Relaxed structures from a DFT study of Al(C2H5)3 adsorbed on Al/Ir-terminated IrAl(110) precovered with 2.9 PF3 per nm²

They can include metastable forms and reference structures, such as a clean host or a free molecule. Learned potentials proposed many of the starting structures, and made any amorphous part.

A slab (Al33C6F9H15Ir32P3), relaxed in rev-vdW-DF2 with the first 32 atoms held:
98
Lattice="10.4141 0 0 -3.4714 9.8185 0 0 0 27.5" pbc="T T F"
Ir 0.868 1.227 6
Al 3.471 1.227 6
Ir 6.075 1.227 6
Al 8.678 1.227 6
Al 0 3.682 6
Ir 2.603 3.682 6
Al 5.207 3.682 6
Ir 7.81 3.682 6
Ir -0.868 6.136 6
Al 1.736 6.136 6
Ir 4.339 6.136 6
Al 6.943 6.136 6
Al -1.736 8.591 6
Ir 0.868 8.591 6
Al 3.471 8.591 6
Ir 6.075 8.591 6
Al 0 0 8.126
Ir 2.603 0 8.126
Al 5.207 0 8.126
Ir 7.81 0 8.126
Ir -0.868 2.455 8.126
Al 1.736 2.455 8.126
Ir 4.339 2.455 8.126
Al 6.943 2.455 8.126
Al -1.736 4.909 8.126
Ir 0.868 4.909 8.126
Al 3.471 4.909 8.126
Ir 6.075 4.909 8.126
Ir -2.603 7.364 8.126
Al 0 7.364 8.126
Ir 2.603 7.364 8.126
Al 5.207 7.364 8.126
Ir 0.919 1.196 10.23
Ir 6.089 1.212 10.242
Ir 2.565 3.709 10.242
Ir 7.787 3.693 10.205
Ir -0.826 6.109 10.225
Ir 4.367 6.114 10.226
Ir 0.818 8.633 10.236
Ir 6.028 8.622 10.229
Al 8.684 1.236 10.255
Al 3.485 1.259 10.302
Al -0.007 3.66 10.257
Al 5.205 3.693 10.309
Al 6.941 6.143 10.265
Al 1.741 6.155 10.265
Al -1.747 8.579 10.25
Al 3.452 8.581 10.258
Ir -2.599 7.388 12.248
Ir 9.527 2.443 12.252
Ir 2.576 7.389 12.267
Al 10.406 0.017 12.406
Al 1.744 2.463 12.419
Ir 4.362 2.547 12.391
Al 6.925 2.457 12.398
Al 8.638 4.901 12.368
Al 3.444 4.957 12.409
Al 0.002 7.372 12.42
Al 5.2 7.359 12.436
Al 5.191 0.051 12.451
Ir 0.811 4.902 12.511
Ir 6.097 4.993 12.451
Ir -0.885 9.814 12.517
Ir 4.322 9.81 12.493
H 8.047 4.173 14.334
C 7.106 4.757 14.432
Al 4.685 3.771 14.672
P 0.716 4.732 14.668
P -0.927 9.758 14.683
P 4.42 9.788 14.655
H 3.151 5.953 14.758
H -2.252 6.624 14.767
H 4.811 6.318 15.003
H 6.609 4.015 15.103
C 4.037 5.602 15.323
C 7.43 5.983 15.284
F 8.06 1.329 15.442
F -0.519 4.066 15.403
F -1.962 8.846 15.448
F 5.583 9.009 15.401
F 2.235 1.256 15.497
F 1.787 3.879 15.467
H 6.559 6.612 15.494
F 3.233 9.194 15.507
F 0.351 9.305 15.495
F 0.772 6.036 15.561
H 5.309 1.543 15.85
C 5.048 2.545 16.22
H 7.868 5.676 16.25
H 4.043 2.435 16.67
C 3.782 5.766 16.827
H 7.068 3.062 16.939
H 3.26 6.712 17.046
H 3.176 4.951 17.25
C 6.037 2.974 17.314
H 4.732 5.786 17.384
H 5.769 3.943 17.759
H 6.064 2.239 18.136

A slab (Al33C6F9H15Ir32P3), relaxed in rev-vdW-DF2 with the first 32 atoms held:
98
Lattice="10.4141 0 0 -3.4714 9.8185 0 0 0 27.5" pbc="T T F"
Ir 0.868 1.227 6
Al 3.471 1.227 6
Ir 6.075 1.227 6
Al 8.678 1.227 6
Al 0 3.682 6
Ir 2.603 3.682 6
Al 5.207 3.682 6
Ir 7.81 3.682 6
Ir -0.868 6.136 6
Al 1.736 6.136 6
Ir 4.339 6.136 6
Al 6.943 6.136 6
Al -1.736 8.591 6
Ir 0.868 8.591 6
Al 3.471 8.591 6
Ir 6.075 8.591 6
Al 0 0 8.126
Ir 2.603 0 8.126
Al 5.207 0 8.126
Ir 7.81 0 8.126
Ir -0.868 2.455 8.126
Al 1.736 2.455 8.126
Ir 4.339 2.455 8.126
Al 6.943 2.455 8.126
Al -1.736 4.909 8.126
Ir 0.868 4.909 8.126
Al 3.471 4.909 8.126
Ir 6.075 4.909 8.126
Ir -2.603 7.364 8.126
Al 0 7.364 8.126
Ir 2.603 7.364 8.126
Al 5.207 7.364 8.126
Ir 0.814 1.258 10.225
Ir 6.027 1.259 10.239
Ir 2.652 3.651 10.243
Ir -0.858 6.136 10.185
Ir 4.381 6.113 10.232
Al -1.714 8.594 10.237
Ir 0.887 8.585 10.177
Ir 6.072 8.595 10.196
Al 3.452 1.199 10.281
Al 8.652 1.219 10.274
Al 0.008 3.698 10.268
Al 5.217 3.688 10.294
Ir 7.806 3.686 10.268
Al 1.728 6.135 10.27
Al 6.961 6.155 10.271
Al 3.467 8.591 10.257
Ir -2.526 7.409 12.244
Ir 0.859 4.922 12.281
Ir 2.568 7.314 12.332
Ir -0.883 9.749 12.268
Ir 4.303 9.809 12.276
Al 1.703 2.416 12.383
Al 6.91 2.436 12.405
Al 3.486 4.938 12.434
Al -1.671 4.978 12.393
Al 5.167 7.413 12.414
Al 1.702 9.696 12.423
Al 6.938 9.782 12.45
Ir 4.304 2.435 12.502
Ir 9.519 2.446 12.492
Ir 6.126 4.981 12.519
Al 0 7.424 13.167
P 4.213 1.962 14.619
P 6.321 5.405 14.648
P 9.407 2.313 14.654
H 1.317 4.469 14.66
Al 2.198 6.863 14.814
H 3.06 4.435 14.887
H 4.096 9.397 14.931
F 4.945 0.648 15.142
H -0.892 6.315 15.108
F 7.036 6.735 15.131
C -0.169 7.141 15.25
F 2.831 1.709 15.343
F 8.023 1.982 15.339
C 2.142 4.915 15.272
H -1.549 8.853 15.311
F -0.146 1.241 15.439
F -0.644 3.55 15.563
F 7.113 4.444 15.618
F 5.045 5.587 15.565
F 4.828 2.913 15.719
H 5.105 8.191 15.747
C 4.223 8.836 15.883
H 0.505 6.67 15.995
C -0.849 8.316 15.968
C 2.974 8.033 16.226
H -0.11 9.043 16.326
H 2.188 8.703 16.61
H 4.482 9.578 16.655
C 1.977 4.546 16.751
H -1.418 7.963 16.844
H 1.871 3.462 16.917
H 3.199 7.33 17.051
H 1.091 5.025 17.199
H 2.854 4.883 17.325

A slab (Al33C6F9H15Ir32P3), relaxed in rev-vdW-DF2 with the first 32 atoms held:
98
Lattice="10.4141 0 0 -3.4714 9.8185 0 0 0 27.5" pbc="T T F"
Ir 0.868 1.227 6
Al 3.471 1.227 6
Ir 6.075 1.227 6
Al 8.678 1.227 6
Al 0 3.682 6
Ir 2.603 3.682 6
Al 5.207 3.682 6
Ir 7.81 3.682 6
Ir -0.868 6.136 6
Al 1.736 6.136 6
Ir 4.339 6.136 6
Al 6.943 6.136 6
Al -1.736 8.591 6
Ir 0.868 8.591 6
Al 3.471 8.591 6
Ir 6.075 8.591 6
Al 0 0 8.126
Ir 2.603 0 8.126
Al 5.207 0 8.126
Ir 7.81 0 8.126
Ir -0.868 2.455 8.126
Al 1.736 2.455 8.126
Ir 4.339 2.455 8.126
Al 6.943 2.455 8.126
Al -1.736 4.909 8.126
Ir 0.868 4.909 8.126
Al 3.471 4.909 8.126
Ir 6.075 4.909 8.126
Ir -2.603 7.364 8.126
Al 0 7.364 8.126
Ir 2.603 7.364 8.126
Al 5.207 7.364 8.126
Ir 0.822 1.258 10.23
Ir 6.024 1.257 10.236
Ir 7.854 3.648 10.218
Ir 2.638 3.66 10.245
Ir 4.333 6.146 10.192
Ir -0.902 6.163 10.236
Ir 0.875 8.593 10.195
Ir 6.119 8.555 10.239
Al 3.457 1.217 10.275
Al 8.659 1.198 10.268
Al 0.014 3.7 10.27
Al 5.217 3.698 10.268
Al 1.733 6.135 10.272
Al 6.932 6.121 10.267
Al -1.727 8.612 10.271
Al 3.473 8.595 10.256
Ir 2.595 0.014 12.281
Ir 0.843 4.915 12.307
Ir 6.081 4.912 12.265
Ir 2.597 7.37 12.337
Ir 4.309 9.789 12.268
Al 1.734 2.445 12.429
Al 6.938 2.446 12.395
Al 8.655 4.907 12.397
Al 3.483 4.984 12.43
Al 0.041 7.403 12.416
Al 6.925 9.813 12.426
Ir 9.535 2.446 12.48
Ir 4.334 2.489 12.514
Al 5.154 7.342 12.509
Ir 7.802 7.37 12.502
Al 1.728 9.79 12.507
H 0.772 5.245 14.492
P 9.455 2.485 14.646
P 4.487 2.639 14.676
P -2.483 7.312 14.665
H 0.223 8.777 14.821
H 2.432 4.66 14.912
Al 2.332 7.183 14.99
H 1.761 9.597 15.122
H 4.974 8.955 15.181
C 1.618 5.319 15.259
F 8.39 1.635 15.421
F -1.258 3.85 15.384
F 4.623 4.059 15.357
F -1.183 6.737 15.361
F 0.301 2.042 15.487
F 5.702 1.993 15.455
F 6.905 6.46 15.496
F -2.566 8.65 15.496
C 1.131 8.747 15.458
F 3.328 2.082 15.587
H 4.629 6.49 15.981
C 3.935 7.317 16.186
C 4.637 8.663 16.197
H 3.962 9.464 16.535
C 1.201 4.918 16.67
H 1 3.846 16.805
H 5.529 8.693 16.848
C 0.78 8.906 16.936
H 0.314 5.473 17.007
H 3.678 0.008 17.141
H 3.496 7.107 17.181
H 0.173 8.06 17.295
H 2.026 5.165 17.36
H 1.687 8.944 17.56

A slab (Al33C6F9H15Ir32P3), relaxed in rev-vdW-DF2 with the first 32 atoms held:
98
Lattice="10.4141 0 0 -3.4714 9.8185 0 0 0 27.5" pbc="T T F"
Ir 0.868 1.227 6
Al 3.471 1.227 6
Ir 6.075 1.227 6
Al 8.678 1.227 6
Al 0 3.682 6
Ir 2.603 3.682 6
Al 5.207 3.682 6
Ir 7.81 3.682 6
Ir -0.868 6.136 6
Al 1.736 6.136 6
Ir 4.339 6.136 6
Al 6.943 6.136 6
Al -1.736 8.591 6
Ir 0.868 8.591 6
Al 3.471 8.591 6
Ir 6.075 8.591 6
Al 0 0 8.126
Ir 2.603 0 8.126
Al 5.207 0 8.126
Ir 7.81 0 8.126
Ir -0.868 2.455 8.126
Al 1.736 2.455 8.126
Ir 4.339 2.455 8.126
Al 6.943 2.455 8.126
Al -1.736 4.909 8.126
Ir 0.868 4.909 8.126
Al 3.471 4.909 8.126
Ir 6.075 4.909 8.126
Ir -2.603 7.364 8.126
Al 0 7.364 8.126
Ir 2.603 7.364 8.126
Al 5.207 7.364 8.126
Ir 0.913 1.192 10.232
Ir 6.07 1.231 10.194
Al 8.68 1.23 10.247
Ir 2.556 3.715 10.232
Ir 7.763 3.713 10.231
Ir -0.822 6.103 10.233
Ir 4.387 6.106 10.233
Ir 0.822 8.627 10.233
Al 3.472 8.591 10.248
Ir 6.079 8.587 10.196
Al 3.48 1.247 10.272
Al -0.017 3.659 10.28
Al 5.193 3.671 10.274
Al 1.753 6.162 10.273
Al 6.958 6.151 10.275
Al -1.743 8.573 10.276
Ir 7.814 0.005 12.262
Ir 9.523 2.42 12.269
Ir 4.332 2.462 12.279
Ir -2.595 7.36 12.283
Ir 2.628 7.401 12.262
Al 1.72 2.443 12.419
Al 3.463 4.929 12.418
Al 8.669 4.89 12.424
Al 0.018 7.361 12.419
Al 5.252 0.021 12.482
Al 6.946 2.405 12.479
Ir 0.868 4.911 12.504
Ir 6.069 4.906 12.503
Al 5.21 7.41 12.503
Ir -0.862 9.816 12.508
Al 6.897 9.802 12.472
P 0.826 4.838 14.673
P 6.011 4.801 14.67
P -0.915 9.757 14.67
H 5.275 8.374 15.228
H 2.759 8.349 15.327
F 1.159 0.109 15.425
F 1.358 3.546 15.416
F 6.472 3.479 15.404
F -0.557 4.952 15.431
F 4.632 4.965 15.429
F -0.452 8.459 15.446
F 3.36 0.986 15.527
F 6.85 5.816 15.529
F 1.614 5.902 15.522
H 6.802 0.193 15.559
C 3.341 9.002 16.005
H 9.245 2.111 16.062
C 4.775 8.492 16.216
H 4.763 7.481 16.657
H 2.786 9.059 16.956
C 9.078 1.828 17.122
H 7.998 2.007 17.278
H -2.204 7.388 17.285
Al 5.945 9.705 17.265
H 0.568 2.614 17.888
H -0.748 3.803 17.919
C -0.514 2.734 18.054
C -2.648 7.544 18.281
H 6.915 6.85 18.359
H -2.207 9.676 18.436
C -3.084 9.004 18.488
H -1.898 7.221 19.021
H -0.699 2.496 19.113
H 6.95 9.136 19.52

A slab (Al33C6F9H15Ir32P3), relaxed in rev-vdW-DF2 with the first 32 atoms held:
98
Lattice="10.4141 0 0 -3.4714 9.8185 0 0 0 27.5" pbc="T T F"
Ir 0.868 1.227 6
Al 3.471 1.227 6
Ir 6.075 1.227 6
Al 8.678 1.227 6
Al 0 3.682 6
Ir 2.603 3.682 6
Al 5.207 3.682 6
Ir 7.81 3.682 6
Ir -0.868 6.136 6
Al 1.736 6.136 6
Ir 4.339 6.136 6
Al 6.943 6.136 6
Al -1.736 8.591 6
Ir 0.868 8.591 6
Al 3.471 8.591 6
Ir 6.075 8.591 6
Al 0 0 8.126
Ir 2.603 0 8.126
Al 5.207 0 8.126
Ir 7.81 0 8.126
Ir -0.868 2.455 8.126
Al 1.736 2.455 8.126
Ir 4.339 2.455 8.126
Al 6.943 2.455 8.126
Al -1.736 4.909 8.126
Ir 0.868 4.909 8.126
Al 3.471 4.909 8.126
Ir 6.075 4.909 8.126
Ir -2.603 7.364 8.126
Al 0 7.364 8.126
Ir 2.603 7.364 8.126
Al 5.207 7.364 8.126
Al 3.465 1.24 10.245
Ir 6.072 1.228 10.181
Ir 2.56 3.718 10.23
Ir 4.366 6.119 10.2
Ir 0.811 8.629 10.233
Al 3.471 8.59 10.22
Ir 6.103 8.565 10.204
Ir 0.866 1.226 10.272
Al 8.676 1.21 10.254
Al -0.002 3.686 10.296
Al 5.216 3.681 10.269
Ir 7.835 3.674 10.257
Ir -0.843 6.118 10.253
Al 6.948 6.113 10.329
Al 1.743 6.165 10.256
Al -1.749 8.572 10.3
Ir 4.319 2.418 12.239
Ir 2.651 7.398 12.229
Ir 4.338 9.784 12.236
Al 6.905 2.393 12.41
Al 1.755 2.482 12.417
Ir 6.058 4.782 12.433
Al 3.536 4.918 12.395
Ir 7.794 7.321 12.429
Al -0.013 7.385 12.403
Al 6.926 9.74 12.418
Al 1.795 9.813 12.45
Ir 2.615 0.03 12.506
Ir 9.541 2.418 12.5
Al 8.661 4.922 12.477
Ir 0.937 4.967 12.519
Al 5.213 7.355 12.458
C 5.153 4.82 14.447
H 4.04 4.752 14.482
P 9.336 2.235 14.648
P 1.201 5.348 14.646
P 2.855 0.104 14.652
H 4.773 8.437 14.705
H 5.299 5.81 14.917
Al 7.132 7.166 14.864
H 5.349 2.723 15.021
F 2.363 6.28 15.184
F 8.101 1.492 15.296
F 2.91 1.472 15.436
C 5.636 3.718 15.39
F 0.648 9.269 15.354
F 0.045 1.543 15.525
F -1.187 3.542 15.533
H 6.725 3.739 15.509
F 0.063 6.054 15.479
C 5.538 8.238 15.48
F 1.483 4.143 15.634
F -1.698 9.215 15.584
H 6.022 9.222 15.626
H 8.388 5.355 16.318
H 5.189 3.848 16.393
C 7.753 6.222 16.505
H 4.372 6.838 16.712
C 4.842 7.831 16.785
H 6.799 5.818 16.893
H 4.045 8.544 17.055
H -1.013 7.42 17.331
C -2.027 7.096 17.601
H 5.546 7.794 17.63
H -2.612 8.006 17.808
H -1.948 6.542 18.551

A slab (Al32F9Ir32P3), relaxed in rev-vdW-DF2 with the first 32 atoms held:
76
Lattice="10.4141 0 0 -3.4714 9.8185 0 0 0 27.5" pbc="T T F"
Ir 0.868 1.227 6
Al 3.471 1.227 6
Ir 6.075 1.227 6
Al 8.678 1.227 6
Al 0 3.682 6
Ir 2.603 3.682 6
Al 5.207 3.682 6
Ir 7.81 3.682 6
Ir -0.868 6.136 6
Al 1.736 6.136 6
Ir 4.339 6.136 6
Al 6.943 6.136 6
Al -1.736 8.591 6
Ir 0.868 8.591 6
Al 3.471 8.591 6
Ir 6.075 8.591 6
Al 0 0 8.126
Ir 2.603 0 8.126
Al 5.207 0 8.126
Ir 7.81 0 8.126
Ir -0.868 2.455 8.126
Al 1.736 2.455 8.126
Ir 4.339 2.455 8.126
Al 6.943 2.455 8.126
Al -1.736 4.909 8.126
Ir 0.868 4.909 8.126
Al 3.471 4.909 8.126
Ir 6.075 4.909 8.126
Ir -2.603 7.364 8.126
Al 0 7.364 8.126
Ir 2.603 7.364 8.126
Al 5.207 7.364 8.126
Ir 0.915 1.195 10.232
Ir 6.122 1.197 10.232
Ir 2.559 3.717 10.232
Ir 7.814 3.679 10.196
Ir -0.823 6.102 10.232
Ir 4.336 6.139 10.196
Al 6.942 6.136 10.249
Ir 0.822 8.625 10.232
Ir 6.027 8.622 10.232
Al 8.692 1.239 10.274
Al 3.488 1.251 10.277
Al -0.009 3.663 10.273
Al 5.207 3.682 10.25
Al 1.742 6.153 10.274
Al -1.753 8.566 10.274
Al 3.456 8.577 10.273
Ir -0.862 2.445 12.279
Ir 4.362 2.487 12.267
Ir 6.076 4.91 12.271
Ir 7.784 7.326 12.263
Ir 2.592 7.366 12.279
Al 5.215 0.018 12.419
Al 1.75 2.468 12.419
Al -0.021 7.365 12.417
Al -3.463 9.799 12.417
Ir 2.605 0.002 12.504
Al 6.941 2.504 12.482
Ir 0.865 4.91 12.503
Al 3.518 4.924 12.482
Al 8.636 4.891 12.487
Al 5.204 7.318 12.487
Ir 4.341 9.816 12.503
P 7.862 0.045 14.672
P 2.653 0.071 14.674
P 0.895 4.971 14.672
F 9.254 0.05 15.422
F 2.096 1.344 15.43
F 0.454 6.292 15.423
F 0.568 9.808 15.43
F 7.219 1.258 15.453
F 0.014 3.962 15.499
F 2.25 4.751 15.453
F 3.716 8.706 15.499
F -1.578 8.799 15.515
